crystal	symmetry	system	theory	cell volume per atom [A^3/atom]
triclinic Cu2S3SeSnZn	P1	+2% uniaxial strain along [010]	r2SCAN meta-GGA	21
orthorhombic HfMo3Nb2	Cmmm	-	MACE-MPA-0 (machine-learned potential)	17